Simulation summary

gas-phase reaction Zr(CH3O)2Cl2 + CH3OH → Zr(CH3O)3Cl + HCl by transition-state theory with Eckart tunneling on PW6B95-D3(BJ)//ωB97X-D3(BJ) (remark: the same calculation in ωB97M-V missed its lab check on rates) => log10 of the rate constant in cm³ molecule⁻¹ s⁻¹ (100 °C, high-pressure limit) -16.8, log10 of the rate constant in cm³ molecule⁻¹ s⁻¹ (200 °C, high-pressure limit) -16.3, log10 of the rate constant in cm³ molecule⁻¹ s⁻¹ (300 °C, high-pressure limit) -16.0, log10 of the rate constant in cm³ molecule⁻¹ s⁻¹ (400 °C, high-pressure limit) -15.8
Cu diffusion along the Σ7 (0001) twist grain boundary in hcp Ru by RPBE (remark: the same calculation in r2SCAN missed its lab check) => segregation energy from its most stable site in bulk Ru (negative if bound) -0.55 eV
amorphous In-Ga-Zn oxide (In:Ga:Zn = 3:1:1), In atom (neighbours O at 2.01, 2.14, 2.15 and 2.28 Å; H at 1.75 Å; nearest metal Ga at 2.97 Å; 1.75 Å from the defect) at an O vacancy with one H 2.7 Å away (charge -1; as H on metal; the missing O was bonded to 4 In; the metals nearest to the vacant site are In at 1.9 Å, In at 2.3 Å, In at 2.6 Å, In at 2.7 Å and In at 2.8 Å) by LAK on r²SCAN geometries (remark: such values missed their lab check, which had only other elements; a learned potential made the glass; it may ionize in a larger cell; metals trap two of the electrons, and in HSE06 such forms are almost never as stable as charge +1) => quadrupole coupling C_Q of ¹¹⁵In -359 MHz, field-gradient asymmetry η 0.16
baddeleyite-type hafnium oxide, complex formed by Hf-site Sc and Hf-site Si, charge -2, spin 1/2, about C1 symmetry, nucleus: Si with 3 O at 1.66 to 1.68 Å, part of the defect and with the most spin by r²SCAN on HSE06 geometries => net spin on the atom (in its Voronoi cell) 0.612 electrons
low-k OSG Si-O scission by HF with HCl (aqueous, cluster model Si(CH3)(OH)2-OSi(OH)3), associative route in 1 M pre-associated etchant with 3 extra explicit solvent waters by r²SCAN-D4/SMD//B3LYP-D4 (remark: this method missed its lab check) => Gibbs energy of the reactant complex relative to the separated reactants (25 °C) 4.6 kJ/mol, Gibbs energy of the first transition state relative to the separated reactants (Si-F forms and 2 H transfers, 25 °C) 41.0 kJ/mol, Gibbs energy of the first intermediate relative to the separated reactants (adduct, 25 °C) 33.3 kJ/mol, Gibbs energy of the second transition state relative to the separated reactants (H transfer, 25 °C) 39.9 kJ/mol, Gibbs energy of the second intermediate relative to the separated reactants (adduct, 25 °C) 38.3 kJ/mol, Gibbs energy of the product complex relative to the separated reactants (25 °C) -6.2 kJ/mol
reaction Ni(CH2CHCH2)(Cp)* → Ni(CH2CHCH)(Cp)* + H* on Al/Ni-terminated NiAl(110) precovered with 10.7 H per nm², supercell area of 0.94 nm² by RPBE//rev-vdW-DF2 (remark: the barrier may be too high, as the path starts above the reactants' lowest state; the reactant is unbound in this method, so this means little) => activation barrier from the adsorbed reactant 1.92 eV
IGZO (InGaZnO4) (space group P2/m), complex formed by Zn-site Al and the Ga vacancy, ordered-cation model, N↑ − N↓ equivalent to 1 μB at q = +1 and 0 μB at q = 0 by HSE06 (remark: one charge is never the lowest (negative U); the carrier changes its orbital on the way; such barriers missed their lab check, and real ones can be far lower) => classical capture barrier from the configuration-coordinate curves (electron capture at charge +1) 0.00 eV, Marcus capture barrier (electron capture at charge +1) 0.00 eV, Marcus capture barrier (hole capture at charge 0) 0.01 eV
reaction Rh(acac)(cod)* → Rh(CH3C(O)CHC(CH2)O)(cod)* + H* on Rh(111) precovered with 23.5 B per nm², 1.57 nm² cell, acac: acetylacetonate, cod: 1,5-cyclooctadiene by rev-vdW-DF2 (remark: this method missed its lab check on clean surfaces' barriers; the layer has a lower arrangement that the search missed; the surface itself rearranges; the search may have missed a lower arrangement of the layer) => energy of the transition state relative to the gas-phase reactant -1.44 eV
unsupported 6-cation-layer Hf0.5Zr0.5O2 (100) slab cleaved from the antipolar Pbca phase, Miller indices referred to a 10.0 × 5.2 × 5.1 Å cell, alternating Hf and Zr planes, 3 H2O adsorbed per 27 Å² cell on each surface by r²SCAN+rVV10 (remark: not checked against measurements) => spacing between cation layers 1 and 2 (counted from the surface, mean of both faces) 2.302 Å, spacing between cation layers 2 and 3 (counted from the surface, mean of both faces) 2.696 Å, spacing between cation layers 3 and 4 (counted from the surface, mean of both faces) 2.313 Å
reaction of adsorbed NH3 with adsorbed Br to form adsorbed NH2 and HBr on the Si-terminated (210) surface of HfSi (lattice constants b < c < a) by r²SCAN+rVV10//rev-vdW-DF2 (remark: not checked against measurements) => reaction energy (each species adsorbed separately) 1.83 eV
O vacancy near the amorphous La2O3/amorphous HfO2 interface, 5.2 Å from interface 2 in a-HfO2, coordinated by 3 Hf by TASK (remark: one site in one model; a metastable level in HSE06; includes a wider rearrangement of the stack; not converged with the cell's size; a lower structure may be missing; the same calculation in HSE06 missed its lab check) => transition level above valence band of amorphous La2O3 (+2/+1) 3.62 eV
HCOOH* → COOH* + H* on Mo(110) precovered with 3.6 PF3/nm², supercell area of 1.12 nm² by harmonic transition-state theory on rev-vdW-DF2 (remark: this method missed its lab check on clean surfaces' barriers; any barrier to entering the layer is left out) => log10 of the reaction probability per collision from the gas (300 °C, if the layer doesn't block it) 0.0
rutile tin dioxide, Sn-site Ni, charge +1, spin 1/2, about C2v symmetry, nucleus: Sn with 6 O at 2.06 to 2.09 Å, 4.89 Å from the atom with the most spin, mean of 4 alike by r²SCAN on HSE06 geometries (remark: the isotropic part lacks core polarization) => isotropic ¹¹⁹Sn hyperfine coupling a 17.5 MHz, axial ¹¹⁹Sn hyperfine coupling b (A∥ = a + 2b) -0.31 MHz
dried amorphous SiO2, with strained, exposed Si and 1.4 free OH per nm², surface O atom (bonded to 2 Si, and to Hf of the adsorbate; 0.5 Å below the adsorbate-free surface's top heavy atom) beside intact adsorbed HfCp2Cl2, coverage 0.69 per nm² by r²SCAN ΔSCF on r²SCAN+rVV10 geometries (remark: its lab check passed, but had no case like this; one small patch, and a learned potential made the glass; the surface is metastable, as it has a lower form) => core-level O 1s binding energy (from the vacuum level of the adsorbate-free surface, calibrated to one measured line) 537.40 eV, core-level O 1s binding-energy shift (relative to the substrate's own line) -0.77 eV, initial-state part of the O 1s shift (relative to the substrate's own line) 0.18 eV, final-state (screening) part of the O 1s shift (relative to the substrate's own line) -0.95 eV
clean AlN(10-10), Al atom (in C4H10AlO; bonded to O and C, and to 2 N of the surface) of reacted AlMe2(OiPr) (split into C4H10AlO (on Al and N) and CH3 (on Al)), adsorbed at an areal density of 0.59/nm² by HSE06 ΔSCF on r²SCAN+rVV10 geometries (remark: not checked against measurements; other products may be lower) => core-level Al 2p3/2 binding-energy shift (relative to Al bonded to O and 2 C in gaseous AlMe2(OiPr)) -0.55 eV
beta-gallium oxide (space group C2/m), complex formed by Ga-site Li and the O vacancy, charge +1, spin 1/2, on the Ga site with 4 O at a mean 1.84 Å and the O site with 3 Ga at a mean 1.91 Å, about C1 symmetry, nucleus: O with 3 Ga at 1.86 to 2.01 Å, 2.53 Å from the atom with the most spin by r²SCAN on HSE06 geometries => quadrupole coupling eQVzz/h of ¹⁷O 2.45 MHz, net spin on the atom (in its Voronoi cell) 0.166 electrons
molybdenum disilicide (MoSi2) (space group I4/mmm), Cl interstitial defect, a further low-energy defect structure, host Si dislodged to an off-lattice position by Cl taking its site, 5 Mo and 5 Si around the Cl atom, which lies 0.22 Å from the closest ideal Si site by RPBE on rescaled r²SCAN geometries (remark: not checked against measurements) => relative energy (above r2SCAN's most stable site, which has Cl next to 2 Mo and 6 Si; without zero-point energy) 0.25 eV
rutile-type TiO2 with 1 substitutional In on the Ti sublattice and 1 interstitial H per 16-formula-unit cell, lowest-energy config. found, stress = 0, SG P1, ideal rutile axes, a ≤ b by r²SCAN+rVV10 (remark: this method missed its lab check; the rutile cell can't hold a distortion that may lower it; the cell is polar, so this may be a frozen ferroelectric's response; undoped rutile TiO2 comes out much too soft) => soft-mode frequency along a 56 cm-1, soft-mode frequency along b 62 cm-1, soft-mode frequency along c 56 cm-1, soft-mode share of the ionic permittivity along a 0.10, soft-mode share of the ionic permittivity along b 0.12, soft-mode share of the ionic permittivity along c 0.22
non-crystalline Si2N2O, reaction Si-O + CH3OH → Si-OCH3 + H-O of one molecule with one Si-O bond, mean from a sample of 3 typical bonds by rev-vdW-DF2 on r²SCAN+rVV10 geometries (remark: barely checked against measurements; a learned potential made the glass; probably about 0.2 eV too low, to judge by coupled cluster on molecules; at some sites the attacked bond doesn't fully break; at some sites a higher saddle may lie on the way) => transition-state energy (relative to the free gas and the empty glass) 3.51 eV
reaction Ir(C2H4)2(Cp)* → Ir(cyclo[CCHCHCHCH])(C2H4)2* + H* on Ir(111) precovered with 5.6 CO per nm², supercell area of 1.61 nm² by optB88-vdW//rev-vdW-DF2 (remark: the same calculation in rev-vdW-DF2 missed its lab check on clean surfaces' barriers) => activation barrier from the adsorbed reactant 0.47 eV
hydroxylated ZrO2 (monoclinic) (-111), 4.5 bridging OH/nm^2, reaction O-H* + ZrCp(NMe2)3 → O-Zr(NMe2)3* + CpH (first ligand exchange), 1.33 nm² supercell by r²SCAN+rVV10 (remark: this method missed its lab check on barriers; a higher saddle may lie on the way; the saddle covers only a later part of the step; the saddle covers only part of the step) => reverse barrier (from the adsorbed products) 0.69 eV
[Y(C3H2O4)2(H2O)5]⁻ in aqueous solution, square antiprismatic, singlet, ligand bound by 3 carboxyl O; ligand, in any protonation state: malonate by B3LYP-D4/C-PCM with no outer waters => shortest bond length from Y to the ligand's carboxyl O 2.294 Å, longest bond length from Y to the ligand's carboxyl O 2.330 Å, shortest bond length from Y to water 2.407 Å, longest bond length from Y to water 2.469 Å
β-Si3N4(0001) with 6.0 NH2/nm² and 6.0 NH/nm², band of the rock of NH2 bonded to Si (mixed with the bend of NH bonded to two Si; the lower in wavenumber of 2 such; one mode per cell) at the reacting site before the step N-MoF5* + NH3 → N-MoF4(NH2)* + HF (earlier: MoF6 binds at N-H and loses F as HF; one surface proton had also moved), 1.5 nm² surface cell by rev-vdW-DF2 (remark: such values missed their lab check in r2SCAN+rVV10) => harmonic wavenumber 791 cm-1
short-circuited stack of SrO-ended SrRuO3(001) bottom electrode, tetragonal P4mm BaTiO3 (001) film and SrO-ended SrMoO3(001) top electrode, 17 cation planes thick, ending in TiO2, cubic perovskite SrRuO3 and cubic perovskite SrMoO3 strained to fit the film, abrupt single-domain model, polarized away from the top interface by TASK on r²SCAN+rVV10 geometries (remark: not checked against measurements; sensitive to the k-mesh; sensitive to spin; a band edge is near the Fermi level in r2SCAN+rVV10, so carriers may spill into the film) => out-of-plane electric field in the film (negative if it opposes the polarization) -0.8 MV/cm
single layer of SnS-type PbSe, initialized with a polar distortion and relaxed by r2SCAN (remark: not checked against measurements; it has no polar well) => lattice constant along the armchair axis 4.384 Å, lattice constant along the zigzag axis 4.384 Å, thickness between its outer atomic planes 2.82 Å, polar displacement of the metals along the armchair axis -0.003 Å
the product complex of the gas-phase abstraction TaI5 + GeH3 → TaI4 + GeH3I, doublet by PBE0-D3(BJ)//ωB97X-D3(BJ) (remark: not checked against measurements; strong spin-orbit coupling is left out) => enthalpy at 298 K relative to the separated reactants -124.6 kJ/mol
aqueous oxidation of the Si-Si bond of SiH(OSiH3)(SiH3)-SiH3 (a cluster model of silicon's native oxide) by ClO⁻, etchant conc. 1 M, single-step oxidation, 3 added explicit H₂O by ωB97M-V/C-PCM//B3LYP-D4 (remark: this method missed its lab check; the change with temperature is unreliable; only the oxidant's O transfer was searched, and its Cl transfer may be much faster) => log10 of the Eyring rate per bond in s⁻¹ (80 °C, 1 mol/L of etchant) 5.2
equilibrium in water between reactants [VO(C6H5O2)(OH)(H2O)2]⁺ + C6H6O2 and products [VO(C6H5O2)2(H2O)2]⁺ + H2O, ligand, in any protonation state: catecholate by PBE0-D3(BJ)/SMD//B3LYP-D4 with 12 explicit outer waters (remark: not checked against measurements, and ωB97M-V/SMD's mean absolute error on binding constants is 2.5 log units) => log10 of the equilibrium constant at 25 °C 1.0
clean NiSi(010) (Pnma setting, b the shortest axis), O atom (bonded to C; O-C 1.14 Å; one of 3 alike) of intact adsorbed dicobalt hexacarbonyl tert-butylacetylene, adsorbed at an areal density of 0.44/nm² by r²SCAN ΔSCF on r²SCAN+rVV10 geometries (remark: not checked against measurements; the thin slab distorts; the surface is metastable, as it has a lower form; partly dissociated, with a bond stretched by over 18%; a bond of the surface opens) => initial-state part of the O 1s shift (relative to O bonded to C in gaseous CCTBA, after adding the adsorbate-free surface's work function) -0.18 eV
amorphous multicomponent oxide with In, Ga and Zn cations in a mole ratio of 2:3:1, O atom (bonded to 1 In, 1 Ga and 1 Zn; 2.92 Å from the defect) at interstitial H (charge -1; as H on metal; nearest metals Zn at 1.7 Å, Zn at 2.0 Å, In at 2.4 Å, In at 2.8 Å and Ga at 3.6 Å) by LAK on r²SCAN geometries (remark: such values missed their lab check; a learned potential made the glass; usually not the lowest form at this charge; includes a lasting rearrangement of the glass) => quadrupole coupling C_Q of ¹⁷O 4.37 MHz
TiN (space group Fm-3m), dissolved Nb, rich limits set by the pure elements or spontaneous vacancies, ignoring other compounds by r2SCAN (remark: not checked against measurements; this route is in doubt) => equilibrium activation energy of diffusion as an interstitial, from its most stable site (Ti-rich) 11.56 eV, equilibrium activation energy of diffusion as an interstitial, from its most stable site (N-rich) 13.78 eV
amorphous In-Ga-Zn oxide (In:Ga:Zn = 1:3:2), Ga atom (bonded to 4 O at 1.81 to 1.87 Å) (the higher in coupling of 2 such), defect-free, quenched sample 8 by LAK on r²SCAN geometries (remark: such values missed their lab check; a learned potential made the glass) => quadrupole coupling C_Q of ⁷¹Ga 14.8 MHz